* NH2/NH-terminated β-Si3N4(0001) (6.0 NH2 nm⁻², 6.0 NH nm⁻²), band of the scissor of NH2 bonded to Si (3 modes per cell) at the reacting site before the step N-H* + Ru(EtCp)(dmpd) → N-Ru(EtCp)* + Hdmpd (dmpd = 2,4-dimethylpentadienyl), 1.5 nm² cell: rev-vdW-DF2 (remark: such values missed their lab check in r2SCAN+rVV10) harmonic wavenumber (intensity-weighted mean) 1481 cm-1